Computed values

formula; case; method; remark; O K-edge absorption onset at a cross section of 0.25 Mb [eV]; absorption-weighted mean photon energy ⟨E⟩ at the O K edge from 528 to 548 eV [eV]; X-ray absorption peak energy Ep (O K edge, 1st of 4 peaks) [eV]; O K-edge NEXAFS peak energy (2nd peak out of 4) [eV]; O K-edge XANES peak position (peak 3 of 4) [eV]; O K-edge XAS peak position (4th of 4 peaks) [eV]
amorphous InGaZnO4; "O atom (neighbours Ga at 1.87 Å (which has 4 O), Ga at 1.92 Å (4 O), In at 2.11 Å (5 O); 2.56 Å from the defect) at an O vacancy (charge +2; the missing O was bonded to 2 In and 2 Ga; nearest metals Ga at 2.2 Å, In at 2.3 Å, Ga at 2.3 Å, In at 2.7 Å and Zn at 3.0 Å), 1 eV broadening, energy scale calibrated to ZnO's measured peak"; r2SCAN with half a core hole; "such values missed their lab check; a learned potential made the glass; includes a lasting rearrangement of the glass"; 531.59; 539.03; 533.5; 536.2; 538.0; 542.7